We ran CCSD(T)//ωB97X-D3(BJ) on the MoO2 + S⁻ channel of DEA to gaseous MoO2S (remark: not checked against measurements; some of this molecule's thresholds have a large triples correction) and found that its thermodynamic threshold (T = 0 K) is 2.24 eV.
We ran LAK on r2SCAN geometries on an In atom (bonded to 5 O and 2 H; to 6 O without the defect; 2.17 Å from the defect) at an O vacancy holding two H (charge 0; as two H on metals; the missing O was bonded to 3 In and 1 Ga; nearest metals In at 2.2 Å, In at 2.2 Å, In at 2.2 Å, Ga at 2.3 Å and In at 3.1 Å) in amorphous indium gallium zinc oxide with an atomic ratio of In:Ga:Zn = 4:1:1 (remark: such values missed their lab check, which had only other elements; a learned potential made the glass) and found that its ¹¹⁵In quadrupole coupling C_Q (eQV_zz/h) is 129 MHz.